| Formula | Space group | Functional | Result |
|---|---|---|---|
| C13H13N3O2 | P21 | r2SCAN+rVV10 | C 2p orbital occupancy per atom 2.8; occupied C 2p band centre relative to the VBM -4.93 eV; H 1s orbital occupancy per atom 0.7; occupied H 1s band centre relative to the VBM -5.77 eV; O 2p orbital occupancy per atom 4.4; occupied O 2p band centre relative to the VBM -3.65 eV |
| SrPtCuAl5 | Imm2 | r2SCAN meta-GGA | PDOS(EF) of strontium 4d orbitals per eV per atom of Sr 0.27; PDOS(EF) of platinum 5d orbitals per eV per atom of Pt 0.17; PDOS(EF) of copper 3d orbitals per eV per atom of Cu 0.066; PDOS(EF) of aluminum 3p orbitals per eV per atom of Al 0.24 |